At the HSE06 level, Ba₂SiN₂Cl₂ (C2/m, monoclinic) (on the lattice of Sr2SiN2Cl2) shows a theoretical band gap of 4.13 eV.